Q: What does at 0 K, r2SCAN give for NaNbO2F2 in Pc, no. 7?
A: The largest linear electro-optic coefficient at constant strain is 55.44 pm/V, the largest product of refractive index cubed and clamped Pockels coefficient is 394.2 pm/V and the largest clamped electro-optic figure of merit n³r/ε with ε along the field is 17.53 pm/V.